Compound & System & Method & Remark & Result \\
\hline
carbon vacancy near the interface of SiO$_2$ with the two polar faces of 4H-SiC in model 3 & 3.2 Å into 4H-SiC from interface 2 (C face, (000-1), 4H-SiC/SiO$_2$), site bonded to 4 Si & TASK & one site in one model; a metastable level in HSE06; a nearby site is lower; a lower state of another sort isn't counted; the same calculation in HSE06 missed its lab check & defect level (+2/+1) above E$_V$ of 4H-SiC 1.11 eV \\
thermal ALD of Ti5Si3 on Si/Ti-terminated Ti5Si3(0001) from Ti(CH3CH(CH3)O)4, then SiH2Cl2 & doses: 10 Pa for 2 s then 100 Pa for 10 s, with 5 s purges & a mean-field microkinetic model on rev-vdW-DF2 (worse than guessing on published processes) & this model missed its lab check; the model has no sink for the precursor's carbon, so any that stays limits growth; some by-products' volatility is assumed; no growth of Ti5Si3, with solid TiCl3 favoured; that may be false, as this functional puts deposition too far uphill & net growth per cycle (GPC) of Si at 100 °C 0.00 atoms/nm²; net growth per cycle (GPC) of Ti at 100 °C 0.00 atoms/nm² \\